r2SCAN+U shifted to the HSE06 gap run on Mg14NiMnO16 (Pmmm) finished: real part of the refractive index for E ∥ a at 589 nm = 1.76, RI at 589 nm (along b) = 1.79, refractive index for 589 nm light polarised parallel to the c-axis = 1.74
r2SCAN+rVV10 shifted to the HSE06 gap run on Ba₂CeAg₂Se₅ (C2/m) finished: refractive index n at 4° from [100] (λ = 589 nm) = 3.05, RI at 589 nm (along b) = 3.17, index of refraction at 589 nm almost perpendicular to the ab-plane = 3.60
r2SCAN+rVV10 shifted to the HSE06 gap run on CsRb₂K₂P₄ (C2/m) finished: index of refraction at 589 nm for light polarized almost perpendicular to the ac-plane = 2.03, n(589 nm) at 38° from c = 2.05, refractive index n at 11° from [100] (λ = 589 nm) = 2.42
r2SCAN+rVV10 shifted to the HSE06 gap run on TlIrBr₆ (C2/m) finished: RI at 589 nm (along b) = 1.37, refractive index n at 7° from [100] (λ = 589 nm) = 1.83, index of refraction at 589 nm almost perpendicular to the ab-plane = 3.71
r2SCAN+rVV10 shifted to the HSE06 gap run on C₈H₈B₂F₄ (P2₁/c) finished: n(589 nm) at 32° from c = 1.66, RI at 589 nm (along b) = 1.77, refractive index n at 44° from [100] (λ = 589 nm) = 1.84
r2SCAN+U+rVV10 shifted to the HSE06 gap run on Co(AsF₃)₂(AsF₆)₂ (P2₁/c) finished: n(589 nm) at 32° from c = 1.51, RI at 589 nm (along b) = 1.51, refractive index n at 11° from [100] (λ = 589 nm) = 1.52
r2SCAN shifted to the HSE06 gap run on Sr₄PbO₆ (R-3c) finished: ordinary refractive index at 589 nm = 1.99, refractive index for 589 nm light polarised parallel to the c-axis = 2.01
r2SCAN+U shifted to the HSE06 gap run on Li₂Fe₂SiO₆ (C222) finished: real part of the refractive index for E ∥ a at 589 nm = 1.72, RI at 589 nm (along b) = 1.76, refractive index for 589 nm light polarised parallel to the c-axis = 1.72
r2SCAN+rVV10 shifted to the HSE06 gap run on Tl₃Dy₃HfS₈ (R-3m) finished: ordinary refractive index at 589 nm = 2.72, refractive index for 589 nm light polarised parallel to the c-axis = 2.80
r2SCAN shifted to the HSE06 gap run on Na₄PuO₄ (C2/m) finished: refractive index n at 29° from [100] (λ = 589 nm) = 1.74, RI at 589 nm (along b) = 1.83, n(589 nm) at 61° from c = 1.95
r2SCAN+rVV10 shifted to the HSE06 gap run on FrCuCm₂S₄ (Cmcm) finished: real part of the refractive index for E ∥ a at 589 nm = 2.72, RI at 589 nm (along b) = 2.59, refractive index for 589 nm light polarised parallel to the c-axis = 2.78
r2SCAN+rVV10 shifted to the HSE06 gap run on CuPdCl₄ (P-1) finished: refractive index n at 30° from [100] (λ = 589 nm) = 1.81, n(589 nm) at 36° from the b axis = 2.23, refractive index for 589 nm light polarised parallel to the c-axis = 2.50
r2SCAN shifted to the HSE06 gap run on Ca₂P₂O₇ (C2/m) finished: n(589 nm) at 16° from c = 1.60, refractive index n at 27° from [100] (λ = 589 nm) = 1.62, RI at 589 nm (along b) = 1.63 [experiment: Ca2P2O7 (phase not stated): refractive index = 1.63 (at 589 nm, in the basal plane)]
r2SCAN shifted to the HSE06 gap run on Nd₃BeCrS₇ (P6₃) finished: ordinary refractive index at 589 nm = 2.88, refractive index for 589 nm light polarised parallel to the c-axis = 2.99
r2SCAN+rVV10 shifted to the HSE06 gap run on Ag(NH₃)Br (P2₁/m) finished: RI at 589 nm (along b) = 1.93, n(589 nm) at 6° from c = 1.94, refractive index n for 589 nm light polarised nearly normal to the b–c plane = 1.97
r2SCAN shifted to the HSE06 gap run on Ba2SrRe2N6 (C2/m) finished: n(589 nm) at 10° from c = 2.19, RI at 589 nm (along b) = 2.48, refractive index n at 22° from [100] (λ = 589 nm) = 2.49
r2SCAN+rVV10 shifted to the HSE06 gap run on Ba2N2Te (C2/c) finished: n(589 nm) at 24° from the b axis = 3.12, n(589 nm) at 32° from c = 2.40, refractive index n at 16° from [100] (λ = 589 nm) = 2.35
r2SCAN+U shifted to the HSE06 gap run on Sr2Mn2O5 (Ima2) finished: real part of the refractive index for E ∥ a at 589 nm = 2.36, RI at 589 nm (along b) = 2.34, refractive index for 589 nm light polarised parallel to the c-axis = 2.67
r2SCAN shifted to the HSE06 gap run on EuHfSi₂O₇ (C2) finished: index of refraction at 589 nm almost perpendicular to the ab-plane = 1.78, RI at 589 nm (along b) = 1.91, refractive index n at 4° from [100] (λ = 589 nm) = 1.92
r2SCAN+rVV10 shifted to the HSE06 gap run on Ag₂Hg₇P₈I₆ (C2/m) finished: n(589 nm) at 14° from c = 2.80, refractive index n at 26° from [100] (λ = 589 nm) = 3.52, RI at 589 nm (along b) = 3.70
r2SCAN+rVV10 shifted to the HSE06 gap run on H5As3O10 (P-1) finished: n(589 nm) at 57° from the b axis = 1.69, n(589 nm) at 30° from c = 1.72, refractive index n at 30° from [100] (λ = 589 nm) = 1.76
r2SCAN+rVV10 shifted to the HSE06 gap run on C₈H₂₀ClLiO₈ (C2/c) finished: n(589 nm) at 36° from c = 1.53, RI at 589 nm (along b) = 1.55, refractive index n at 51° from [100] (λ = 589 nm) = 1.55
r2SCAN+rVV10 shifted to the HSE06 gap run on C₃₅H₃₀BrFN₄O₄ (P1) finished: n(589 nm) at 50° from c = 1.69, n(589 nm) at 41° from c = 1.75, n(589 nm) at 25° from the b axis = 1.95
r2SCAN shifted to the HSE06 gap run on AlNbO₄ (P2/c) finished: RI at 589 nm (along b) = 2.11, refractive index n for 589 nm light polarised nearly normal to the b–c plane = 2.19, n(589 nm) at 8° from c = 2.26